DFT results

- TlVO2(SO4)·3H2O (P21): r²SCAN thallium phonon band centre 44 cm⁻¹, vanadium phonon band centre 362 cm⁻¹, hydrogen phonon band centre 1681 cm⁻¹, sulfur phonon band centre 673 cm⁻¹, oxygen phonon band centre 451 cm⁻¹
- double perovskite TaNdSr2O6: r²SCAN strontium phonon band centre 130 cm⁻¹, neodymium phonon band centre 148 cm⁻¹, tantalum phonon band centre 174 cm⁻¹, oxygen phonon band centre 383 cm⁻¹
- perovskite TiSmO3: r2SCAN+U samarium phonon band centre 132 cm⁻¹, titanium phonon band centre 305 cm⁻¹, oxygen phonon band centre 398 cm⁻¹
- C10H8CdN6S2 (Cmce): r2SCAN+rVV10 cadmium phonon band centre 113 cm⁻¹, carbon phonon band centre 834 cm⁻¹, nitrogen phonon band centre 653 cm⁻¹, hydrogen phonon band centre 1676 cm⁻¹, sulfur phonon band centre 211 cm⁻¹
- GeS2 (P42/nmc): r2SCAN+rVV10 germanium phonon band centre 207 cm⁻¹, sulfur phonon band centre 258 cm⁻¹
- SnAlCuS4 (Imma): r²SCAN copper phonon band centre 116 cm⁻¹, aluminum phonon band centre 268 cm⁻¹, tin phonon band centre 143 cm⁻¹, sulfur phonon band centre 270 cm⁻¹
- PdAg2P2O7 (C2/c): r²SCAN silver phonon band centre 87 cm⁻¹, palladium phonon band centre 186 cm⁻¹, phosphorus phonon band centre 621 cm⁻¹, oxygen phonon band centre 509 cm⁻¹
- CaAl2SiO8H4 (I41/a): r²SCAN calcium phonon band centre 226 cm⁻¹, aluminum phonon band centre 431 cm⁻¹, hydrogen phonon band centre 1689 cm⁻¹, silicon phonon band centre 591 cm⁻¹, oxygen phonon band centre 497 cm⁻¹
- VMnMg14O16 (P4/mmm): r2SCAN+U magnesium phonon band centre 343 cm⁻¹, manganese phonon band centre 227 cm⁻¹, vanadium phonon band centre 293 cm⁻¹, oxygen phonon band centre 440 cm⁻¹
- MgTaV2O6 (P1): r2SCAN+U magnesium phonon band centre 318 cm⁻¹, tantalum phonon band centre 164 cm⁻¹, vanadium phonon band centre 278 cm⁻¹, oxygen phonon band centre 452 cm⁻¹
- zinc tetrafluoroborate (C2/c): r2SCAN+rVV10 zinc phonon band centre 171 cm⁻¹, boron phonon band centre 893 cm⁻¹, fluorine phonon band centre 369 cm⁻¹
- ordered CuInSe0.5S1.5 (C2): r²SCAN copper phonon band centre 110 cm⁻¹, indium phonon band centre 123 cm⁻¹, selenium phonon band centre 156 cm⁻¹, sulfur phonon band centre 261 cm⁻¹
- Ag2CuFeF7 (C2/c): r2SCAN+U silver phonon band centre 75 cm⁻¹, copper phonon band centre 208 cm⁻¹, iron phonon band centre 280 cm⁻¹, fluorine phonon band centre 268 cm⁻¹
- Gd4B4O11F2 (C2/c): r²SCAN gadolinium phonon band centre 131 cm⁻¹, boron phonon band centre 863 cm⁻¹, oxygen phonon band centre 522 cm⁻¹, fluorine phonon band centre 248 cm⁻¹
- DyPS4 (I41/acd): r²SCAN dysprosium phonon band centre 92 cm⁻¹, phosphorus phonon band centre 421 cm⁻¹, sulfur phonon band centre 248 cm⁻¹
- In2SrN2 (P63/mmc): r²SCAN strontium phonon band centre 150 cm⁻¹, indium phonon band centre 139 cm⁻¹, nitrogen phonon band centre 415 cm⁻¹
- perovskite thulium cobaltite: r2SCAN+U thulium phonon band centre 141 cm⁻¹, cobalt phonon band centre 333 cm⁻¹, oxygen phonon band centre 483 cm⁻¹
- IrAlBr6 (C2): r2SCAN+rVV10 aluminum phonon band centre 279 cm⁻¹, iridium phonon band centre 151 cm⁻¹, bromine phonon band centre 138 cm⁻¹
- UNa4O5 (I4/m): r²SCAN sodium phonon band centre 212 cm⁻¹, uranium phonon band centre 159 cm⁻¹, oxygen phonon band centre 375 cm⁻¹
- AlCdAsSe (R3m): r2SCAN+rVV10 cadmium phonon band centre 103 cm⁻¹, aluminum phonon band centre 293 cm⁻¹, arsenic phonon band centre 171 cm⁻¹, selenium phonon band centre 156 cm⁻¹
- VMgF6 (P-1): r2SCAN+U magnesium phonon band centre 330 cm⁻¹, vanadium phonon band centre 377 cm⁻¹, fluorine phonon band centre 304 cm⁻¹
- rhombohedral sodium hexafluoroarsenate (R-3): r²SCAN sodium phonon band centre 186 cm⁻¹, arsenic phonon band centre 351 cm⁻¹, fluorine phonon band centre 348 cm⁻¹
- LiCaAlF6 (P-31c): r²SCAN lithium phonon band centre 378 cm⁻¹, calcium phonon band centre 226 cm⁻¹, aluminum phonon band centre 465 cm⁻¹, fluorine phonon band centre 316 cm⁻¹
- K2SmP2S7 (C2): r2SCAN+rVV10 potassium phonon band centre 98 cm⁻¹, samarium phonon band centre 106 cm⁻¹, phosphorus phonon band centre 418 cm⁻¹, sulfur phonon band centre 237 cm⁻¹